At the DFT (r2SCAN) level, an O atom (of a hydroxyl; neighbours Ga at 1.88 Å (which has 4 O), In at 2.18 Å (6 O); H at 0.997 Å; 1.0 Å from the defect) at interstitial H (charge +1; as a hydroxyl; nearest metals Ga at 2.3 Å, In at 2.5 Å, In at 2.8 Å, In at 3.1 Å and Zn at 3.2 Å) in amorphous InGaZnO4 (cooled at 3 K/ps) (remark: such values missed their lab check; a learned potential made the glass; the sign means little, as η is near 1) shows a quadrupole coupling C_Q of ¹⁷O of -4.82 MHz and a field-gradient asymmetry η of 0.93.